{"formula": "Ba2MnTeO6", "sg": "Fm-3m", "case": "+1.5% biaxial strain in the (001) plane, other dimensions held", "xc": "HSE06", "remark": "not the ground state", "lowest zone-center optical phonon frequency (negative if imaginary) [cm-1]": 87.02}
{"formula": "ScNbMn2", "sg": "#123", "xc": "PBEsol", "heat of formation [eV per atom]": 0.0}
{"formula": "Ru3PtAl4", "sg": "#47", "case": "at the lattice parameters of Ru3NiAl4", "xc": "OFR2", "DOS within ~0.2 eV of EF [states/eV per atom]": 0.508}
{"formula": "Zr5Sn3O16", "sg": "P1", "xc": "PBEsol", "ε∞ (isotropic average)": 5.497, "directionally averaged long-wavelength refractive index": 2.345}
{"formula": "NbRuIrCu", "sg": "Pmmm", "xc": "SevenNet-l3i5 (machine-learned potential)", "remark": "doubtful: it relaxed to a cell whose proportions differ from the given one's by over 8%", "heat of formation [eV per atom]": -0.2}
{"formula": "Ta2RuRh", "sg": "#225", "xc": "LDA", "cell volume per atom [Å³/atom]": 15}
{"formula": "K2MgSnSe4", "sg": "I-4", "xc": "PBEsol", "lowest zone-center optical phonon frequency (negative if imaginary) [cm-1]": 43.12, "ε∞ (isotropic average)": 5.075, "directionally averaged long-wavelength refractive index": 2.253, "birefringence (ne − no)": -0.072}
{"formula": "ScAs3S6", "sg": "#160", "xc": "PET-OMAD-S+D3(BJ) (machine-learned potential)", "bulk modulus B0 [GPa]": 51}
{"formula": "Sr2Y3ScO8", "sg": "#31", "xc": "HSE06", "CBM effective mass [m_0]": 0.77}
{"formula": "AuPd2Zn", "sg": "#123", "xc": "r²SCAN+SOC", "remark": "doubtful", "⟨vF⟩ [10⁵ m/s]": 5.796}
{"formula": "CuPt", "sg": "#51", "xc": "TM", "DOS within ~0.4 eV of EF [states/eV per atom]": 1.016}
{"formula": "HfZr3C", "sg": "#221", "xc": "PBEsol", "remark": "without LO-TO splitting", "highest phonon wavenumber at q = 0 (without LO–TO splitting) [cm-1]": 515}
{"formula": "germanium diselenide", "sg": "#92", "xc": "r2SCAN", "remark": "without LO-TO splitting", "highest phonon wavenumber at q = 0 (without LO–TO splitting) [cm-1]": 308}
{"formula": "Cd3PbSe4", "sg": "Pm-3m", "xc": "r2SCAN", "crystallographic density Dx [g/cm3]": 7.258, "mean distance to the closest neighbouring atom [Å]": 2.908, "lattice parameter along the a axis [Å]": 5.817, "Pb–neighbour distance averaged over the 6 closest atoms [Å]": 2.908, "Cd–neighbour distance averaged over the 6 closest atoms [Å]": 2.908}
{"formula": "Cu2Ga2Se3S", "sg": "#5", "xc": "PBEsol", "directionally averaged hole effective mass (harmonic mean) [m_0]": 0.149, "GH [GPa]": 32.21, "VRH Young's modulus [GPa]": 84.39, "maximum zone-centre phonon frequency ω_max of the modelled cell [cm-1]": 320.8, "E_mix (ref. CuGaSe2 and CuGaS2, both I-42d) [meV/atom]": 3.726, "isotropic Poisson ratio (VRH)": 0.310}
{"formula": "YScCd", "sg": "#107", "xc": "PBEsol", "heat of formation [eV per atom]": -0.2}